Calculated properties

orthorhombic CaBi₂O₅ in Cmcm, no. 63, conduction electrons by HSE06 with spin–orbit coupling => highest power factor over relaxation time (900 K) 0.51 ×10¹⁰ W/(m K² s)
SrCuSbTe3 in P21/m, electrons by HSE06 with spin–orbit coupling => highest power factor over relaxation time (900 K) 18 ×10¹⁰ W/(m K² s)
monoclinic YInS₃ in P2₁/m, no. 11, free holes by HSE06 with spin–orbit coupling => highest power factor over relaxation time (900 K) 26 ×10¹⁰ W/(m K² s)
orthorhombic Sr₂BN₂F in Pnma, no. 62, conduction electrons by r²SCAN with spin–orbit coupling => highest power factor over relaxation time (with a coefficient of at least 100 microvolt per K, 900 K) 28 ×10¹⁰ W/(m K² s)
trigonal lithium barium orthophosphate in P31c, no. 159, free holes by r²SCAN with spin–orbit coupling => highest power factor over relaxation time (900 K) 24 ×10¹⁰ W/(m K² s)
tetragonal Sr₃AlHO₄ in I4/mcm, no. 140, free holes by HSE06 with spin–orbit coupling => highest power factor over relaxation time (600 K) 27 ×10¹⁰ W/(m K² s)
Na2PdH4 in I4/mmm, holes by HSE06 with spin–orbit coupling => highest power factor over relaxation time (300 K) 19 ×10¹⁰ W/(m K² s), highest power factor over relaxation time (600 K) 38 ×10¹⁰ W/(m K² s), highest power factor over relaxation time (900 K) 45 ×10¹⁰ W/(m K² s)
orthorhombic Ba₂MgSbAs in Cmc2₁, no. 36, conduction electrons by r²SCAN with spin–orbit coupling => highest power factor over relaxation time (600 K) 17 ×10¹⁰ W/(m K² s)
monoclinic lithium hexatitanate in C2/m, no. 12, free holes by r²SCAN with spin–orbit coupling (remark: The holes are so heavy that they may hop rather than move in bands, which the calculation assumes) => highest power factor over relaxation time (900 K) 14 ×10¹⁰ W/(m K² s)
trigonal Ge₃TeSe₂ in P3m1, no. 156, conduction electrons by r²SCAN with spin–orbit coupling (remark: The undoped crystal's own electrons and holes change the coefficient by 10 μV/K or more up to 10¹⁸ per cm³ at 600 K and up to 10¹⁹ at 900 K, and the second set's often at heavier doping and lower temperature too. Those values hang on the gap, and on giving electrons and holes the same relaxation time. r2SCAN usually makes a gap too narrow. HSE06 gives these bands a gap of 0.55 eV) => highest power factor over relaxation time (600 K) 77 ×10¹⁰ W/(m K² s), highest power factor over relaxation time (900 K) 150 ×10¹⁰ W/(m K² s)
hexagonal disodium diselenide in P6₃/mmc, no. 194, conduction electrons by HSE06 with spin–orbit coupling => highest power factor over relaxation time (900 K) 13 ×10¹⁰ W/(m K² s)
In2TiO5 in Pnma, holes by HSE06 with spin–orbit coupling => highest power factor over relaxation time (300 K) 19 ×10¹⁰ W/(m K² s), highest power factor over relaxation time (600 K) 23 ×10¹⁰ W/(m K² s), highest power factor over relaxation time (900 K) 25 ×10¹⁰ W/(m K² s)
rhombohedral Sr₃Ca₃SnS₈ in R3̄m, no. 166, free holes by HSE06 with spin–orbit coupling => highest power factor over relaxation time (with a coefficient of at least 100 microvolt per K, 300 K) 11 ×10¹⁰ W/(m K² s)
tetragonal Cu₂BeSiS₄ in I4̄2m, no. 121, conduction electrons by HSE06 with spin–orbit coupling => highest power factor over relaxation time (with a coefficient of at least 100 microvolt per K, 300 K) 20 ×10¹⁰ W/(m K² s)
hexagonal MoAl₅ in P6₃22, no. 182, free holes by HSE06 with spin–orbit coupling => highest power factor over relaxation time (600 K) 0.77 ×10¹⁰ W/(m K² s), highest power factor over relaxation time (900 K) 0.94 ×10¹⁰ W/(m K² s)
trigonal WMo₂Te₄Se₂ in P3m1, no. 156, conduction electrons by r²SCAN with spin–orbit coupling (remark: The undoped crystal's own electrons and holes change the coefficient by 10 μV/K or more up to 10¹⁸ per cm³ at 600 K and up to 10¹⁹ at 900 K, and the second set's often at heavier doping and lower temperature too. Those values hang on the gap, and on giving electrons and holes the same relaxation time. r2SCAN usually makes a gap too narrow. HSE06 gives these bands a gap of 0.71 eV) => highest power factor over relaxation time (300 K) 5.6 ×10¹⁰ W/(m K² s), highest power factor over relaxation time (600 K) 13 ×10¹⁰ W/(m K² s), highest power factor over relaxation time (900 K) 21 ×10¹⁰ W/(m K² s)
alpha-gold monoselenide, free holes by r²SCAN with spin–orbit coupling (remark: The undoped crystal's own electrons and holes change the coefficient by 10 μV/K or more up to 10²¹ per cm³ at 300 K, up to 10²¹ at 600 K and up to 10²¹ at 900 K, and the second set's often at heavier doping and lower temperature too. Those values, of which some even have their sign reversed, hang on the overlap, and on giving electrons and holes the same relaxation time. r2SCAN can close a real gap. HSE06 gives these bands no gap) => highest power factor over relaxation time (600 K) 0.18 ×10¹⁰ W/(m K² s)
rhombohedral CsDyS₂ in R3̄m, no. 166, free holes by r²SCAN with spin–orbit coupling => highest power factor over relaxation time (with a coefficient of at least 100 microvolt per K, 300 K) 7.7 ×10¹⁰ W/(m K² s)
CaB2O4 in Pbcn, holes by HSE06 with spin–orbit coupling => highest power factor over relaxation time (300 K) 11 ×10¹⁰ W/(m K² s), highest power factor over relaxation time (600 K) 22 ×10¹⁰ W/(m K² s), highest power factor over relaxation time (900 K) 26 ×10¹⁰ W/(m K² s)
orthorhombic scandium tungstate in Pbcn, no. 60, free holes by r²SCAN with spin–orbit coupling (remark: The holes are so heavy that they may hop rather than move in bands, which the calculation assumes) => highest power factor over relaxation time (900 K) 7.5 ×10¹⁰ W/(m K² s)
rhombohedral magnesium monosulfide in R3m, no. 160, free holes by HSE06 with spin–orbit coupling => highest power factor over relaxation time (300 K) 11 ×10¹⁰ W/(m K² s), highest power factor over relaxation time (600 K) 32 ×10¹⁰ W/(m K² s), highest power factor over relaxation time (900 K) 51 ×10¹⁰ W/(m K² s)
Sm(OH)2Cl in Pnma, holes by hybrid DFT (HSE06) => highest power factor over relaxation time (300 K) 8.3 ×10¹⁰ W/(m K² s), highest power factor over relaxation time (600 K) 22 ×10¹⁰ W/(m K² s), highest power factor over relaxation time (900 K) 33 ×10¹⁰ W/(m K² s)
MgSiO3 in Pbca, electrons by r²SCAN with spin–orbit coupling => highest power factor over relaxation time (300 K) 2.8 ×10¹⁰ W/(m K² s), highest power factor over relaxation time (600 K) 7.8 ×10¹⁰ W/(m K² s), highest power factor over relaxation time (900 K) 14 ×10¹⁰ W/(m K² s)
alpha-distrontium divanadate, conduction electrons by HSE06 with spin–orbit coupling (remark: The electrons are so heavy that they may hop rather than move in bands, which the calculation assumes) => highest power factor over relaxation time (900 K) 4.3 ×10¹⁰ W/(m K² s)